| formula | symmetry | theory | remark | result |
|---|---|---|---|---|
| CaZnPH | No. 166 | GGA-PBEsol | - | bulk modulus 67 GPa |
| SrSiO3 | R-3 | DFT-LDA | without LO-TO splitting | highest zone-center phonon frequency 783 cm⁻¹ |
| ScZn2NiB | No. 123 | SevenNet-0 (machine-learned potential) | without LO-TO splitting | highest zone-center phonon frequency 576 cm⁻¹ |
| Zr3CuZn2 | P4/mmm | HSE | - | volume 18.2 Å³ per atom |